Simulation summary

* C₁₂H₁₈ (space group P1̄, #2): r²SCAN+rVV10 shortest C–H bond length 1.09 Å, nearest-neighbour C–C distance 1.40 Å
* Zr2Rh4In3 (space group C2/m): r2SCAN meta-GGA shortest Zr–Rh bond length 2.76 Å, shortest Rh–In bond length 2.78 Å
* Au8Zn (space group Immm): r2SCAN meta-GGA nearest-neighbour Au–Au distance 2.82 Å, shortest Au–Zn bond length 2.85 Å
* FeOF (space group Pmc2₁, #26): r²SCAN+U shortest Fe–O bond length 1.88 Å, shortest Fe–F bond length 2.10 Å
* PuSrNa₂S₄ (space group P2/m, #10): r2SCAN meta-GGA shortest Pu–S bond length 2.67 Å, shortest Na–S bond length 2.86 Å, shortest Sr–S bond length 2.93 Å
* Na2Mn2TiS6 (space group C2/m): r2SCAN meta-GGA shortest Mn–S bond length 2.36 Å, shortest Ti–S bond length 2.40 Å, shortest Na–S bond length 2.80 Å
* PaCs₂Se₃ (space group C2/m, #12): r²SCAN+rVV10 shortest Pa–Se bond length 2.90 Å, shortest Cs–Se bond length 3.38 Å
* C₁₂H₂₁CuN₂Si (space group P1̄, #2): r²SCAN+rVV10 shortest H–C bond length 1.08 Å, nearest-neighbour C–C distance 1.39 Å, shortest N–C bond length 1.40 Å, shortest N–Si bond length 1.69 Å, shortest N–Cu bond length 1.84 Å
* Ra3CoN3 (space group P63/m): r2SCAN meta-GGA shortest Co–N bond length 1.76 Å, shortest Ra–N bond length 2.86 Å
* C₈H₈Br₂F₂ (space group P2₁/c, #14): r²SCAN+rVV10 shortest C–H bond length 1.08 Å, shortest C–F bond length 1.37 Å, shortest C–Br bond length 1.93 Å
* SrPt2In4 (space group Pnma): r2SCAN meta-GGA shortest Pt–In bond length 2.75 Å, shortest Sr–In bond length 3.27 Å
* RbHf₂P₃O₁₂ (space group R3̄c, #167): r2SCAN meta-GGA shortest P–O bond length 1.53 Å, shortest Hf–O bond length 2.06 Å, shortest Rb–O bond length 2.94 Å
* Ba₆SbSe₂I₃ (space group C2/m, #12): r²SCAN+rVV10 shortest Ba–Se bond length 3.27 Å, shortest Ba–Sb bond length 3.35 Å, shortest Ba–I bond length 3.54 Å
* Ga₂CuSeS₃ (space group P1, #1): r2SCAN meta-GGA shortest Cu–S bond length 2.27 Å, shortest Ga–S bond length 2.28 Å, shortest Cu–Se bond length 2.40 Å
* TiFeSr₂O₆ (space group P4/mmm, #123): r²SCAN+U shortest Fe–O bond length 1.91 Å, shortest Ti–O bond length 1.95 Å, shortest Sr–O bond length 2.71 Å
* IrCo₁₄Fe (space group Amm2, #38): r2SCAN meta-GGA nearest-neighbour Co–Co distance 2.44 Å, shortest Co–Ir bond length 2.50 Å, shortest Fe–Co bond length 2.50 Å